First-principles data

When IrGaO4 [Cmmm] is calculated with DFT-LDA, the density of states within about 0.4 eV of the Fermi level is 0.521 states/eV per atom.